Calculated properties

When hexagonal dipalladium silicide is calculated with r²SCAN, the exothermicity of reaction with solid S is 0.53 eV per S atom and the first-step sulfur uptake by weight of starting material is 53.2 %.